DFT results

We ran PBE on NbCu3Se2S2 (space group Cmm2) (-0.5% biaxial strain in the (001) plane) and found that its hole mass (harmonic mean over directions) is 0.679 m_e, its energy relative to the unstrained cell is 0.410 meV/atom and its mean in-plane stress, positive in tension is -0.464 GPa.
We ran GLLB-SC on antimony(III) selenide (Sb2Se3) (space group Pnma) (+1.5% uniaxial strain along [010], other dimensions held) and found that its hole mass (harmonic mean over directions) is 0.488 m_e.
When YScInN3 (space group I4mm) (+2% biaxial strain in the (100) plane) is calculated with WC, the hole mass (harmonic mean over directions) is 0.347 m_e.
We ran r²SCAN on TiCuRbN2 (space group P-4m2) (+3% uniaxial strain along [100], other dimensions held) and found that its hole mass (harmonic mean over directions) is 1.254 m_e, its energy relative to the unstrained cell is 7.965 meV/atom and its uniaxial stress, positive in tension is 5.205 GPa.
We ran PBEsol on TaSbO5 (space group Amm2) and found that its hole mass (harmonic mean over directions) is 1.976 m_e.
When NaLaHfTiO6 (space group F-43m) is calculated with LAK (remark: doubtful), the hole mass (harmonic mean over directions) is 1.431 m_e.
We ran optB88-vdW on TiSiC2 (space group P3m1) (+1.5% biaxial strain in the (0001) plane) and found that its hole mass (harmonic mean over directions) is 1.473 m_e.
When a free-standing 2D crystal of magnesium diiodide (MgI2) is calculated with PBEsol, the hole mass (harmonic mean over directions) is 0.568 m_e.
We ran PBEsol on ordered CdS0.1Se0.9 (space group Cm) (+3% shear strain between [010] and [100]) and found that its hole mass (harmonic mean over directions) is 0.150 m_e, its energy relative to the unstrained cell is 1.423 meV/atom and its shear stress is 0.548 GPa.
We ran PBEsol on CuAuLa2Se4 (space group Pma2) (-3.6% biaxial strain in the (001) plane, other dimensions held) and found that its hole mass (harmonic mean over directions) is 0.766 m_e, its energy relative to the unstrained cell is 28.72 meV/atom and its mean in-plane stress, positive in tension is -5.936 GPa.
When OsSbS (space group P2_1/c) (+3% uniaxial strain along [100]) is calculated with PBEsol (remark: doubtful), the hole mass (harmonic mean over directions) is 0.566 m_e.
When InScN2 (space group P3m1) (+1% biaxial strain in the (0001) plane) is calculated with PBEsol, the hole mass (harmonic mean over directions) is 1.371 m_e, the energy relative to the unstrained cell is 1.727 meV/atom and the mean in-plane stress, positive in tension is 1.906 GPa.